Simulation summary

Ge1 Nb6 Sb1 [#200], periodic 1/1 multilayer by DFT (PBEsol) → incompressibility 187 GPa
Co1 Ir1 Ni2 Si6 V2 [#6], periodic 1/1 multilayer by MACE-MPA-0 (machine-learned potential) → incompressibility 153 GPa
C1 Mo1 N1 Ti1 [#164] by PET-OMat-S (machine-learned potential) → incompressibility 275 GPa
Al3 Cu1 Pt1 [#10], periodic 1/1 multilayer by MACE-MPA-0 (machine-learned potential) → incompressibility 139 GPa
Fe1 Mo1 Pt2 [#123] by DFT (PBEsol) → incompressibility 260 GPa
AlB2-type YB2 [P6/mmm] by DFT (r2SCAN) → incompressibility 167 GPa
Zn4TeSSe2 [I-4], 1 + 1 superlattice by Stillinger-Weber (force field) → incompressibility 76 GPa
Ag2B [P63/mmc] by DFT (PBEsol) → incompressibility 130 GPa
Rb2ZrI6 [Fm-3m] by PET-OMat-S (machine-learned potential) → incompressibility 9 GPa
BaCo3Pb2 [P6/mmm] by PET-OMat-S (machine-learned potential) → incompressibility 59 GPa
Br1 C2 Cl1 La2 N4 [#2], periodic 2/2 multilayer by SevenNet-0 (machine-learned potential) → incompressibility 71 GPa
Heusler FeCo2Ge [Fm-3m] by DFT (PBEsol) → incompressibility 208 GPa
Ba1 Ca1 Mg1 Sr1 [#99], periodic 1/1 multilayer by DFT (r2SCAN) → incompressibility 15 GPa
ZrTl3Cd3 [R3m], 2 + 2 superlattice by PET-MAD-S 1.6 (machine-learned potential) → incompressibility 50 GPa
Ba2 Br1 Cl1 H2 O2 [#156], periodic 1/1 multilayer by MACE-MPA-0 (machine-learned potential) → incompressibility 29 GPa
Co3 Mo1 Nb2 Ti2 [#99], periodic 2/2 multilayer by PET-OMat-S (machine-learned potential) → incompressibility 169 GPa
FeCoPt2 [Pmm2] by PET-OMat-S (machine-learned potential) → incompressibility 90 GPa
Pd3CuAgSb [Pmma], 2 + 2 superlattice by PET-MAD-S 1.6 (machine-learned potential) → incompressibility 121 GPa
MgYCuAsP [P3m1], 1 + 1 superlattice by DFT (r2SCAN) → incompressibility 86 GPa
Pd2 Te1 [#194] by DFT (r2SCAN) → incompressibility 119 GPa
Ag1 In1 S2 [#166] by WC → incompressibility 82 GPa [expt.: Ag1 In1 S2 (chalcopyrite, I-42d): bulk modulus 54.1 GPa]
ordered AlAs0.5P0.5 [#164], periodic 2/2 multilayer by GFN1-xTB (tight binding) → incompressibility 84 GPa
Ag2 Al1 Cl6 Fe1 I2 [#1], periodic 1/1 multilayer by MACE-MPA-0 (machine-learned potential) (remark: doubtful: it relaxed to a cell whose proportions differ from the given one's by over 8%) → incompressibility 5 GPa
Co1 Cu2 [#63] by EAM (force field) → incompressibility 128 GPa
L10 NiFe [P4/mmm] by DFT (PBEsol) → incompressibility 206 GPa
Co10 Cu1 Pd1 [#187], periodic 1/1 multilayer by SevenNet-l3i5 (machine-learned potential) → incompressibility 184 GPa
ordered IrSn0.5Ge0.5 [#187], periodic 1/1 multilayer by DFT (PBEsol) → incompressibility 188 GPa
Mo3 Nb1 Ta1 Ti1 [#10], periodic 1/1 multilayer by PET-MAD-S 1.6 (machine-learned potential) → incompressibility 157 GPa
Ga1 Li1 Ni1 Ru1 [#216] by SevenNet-l3i5 (machine-learned potential) → incompressibility 167 GPa
Ni1 Pt1 Ti4 [#129], periodic 2/2 multilayer by PET-OMat-S (machine-learned potential) → incompressibility 144 GPa
ordered Mg0.5Zn0.5O [#156], periodic 1/1 multilayer by PET-OMat-S+D3(BJ) (machine-learned potential) → incompressibility 126 GPa
Au1 Ga1 Ni1 Pt1 [#123], periodic 2/2 multilayer by SevenNet-l3i5 (machine-learned potential) → incompressibility 158 GPa